optB88-vdW//r²SCAN+rVV10 run on Ru(0001), with a quarter layer of O in hcp hollows (2×2), reaction Ru(dmbd)(CO)3 → Ru(dmbd)(CO)2* + CO* (Ru(dmbd)(CO)3 = tricarbonyl(2,3-dimethylbutadiene)ruthenium), 1.01 nm² cell (remark: not checked against measurements) finished: ΔE, separated reactants → adsorbed products = -3.06 eV
r²SCAN+rVV10 run on methylated amorphous SiO2 as a model for SiOCH, with 2.8 Si–CH3 nm⁻² and 1.4 OH nm⁻², reaction MeSO3H → O3SMe* + H* (by O-H scission, opening one of the surface's Si-O bonds; MeSO3H = methanesulfonic acid), A = 1.45 nm² per cell (remark: not checked against measurements; one patch of a glass that a learned potential made; the slab may have a lower form) finished: ΔE, separated reactants → adsorbed products = 0.35 eV
rev-vdW-DF2 run on *MoCl5 + *B → *MoCl4 + *BCl on Mo(321) (remark: this method puts whole depositions too far uphill) finished: ΔE_r (each adsorbed species calculated separately) = -0.39 eV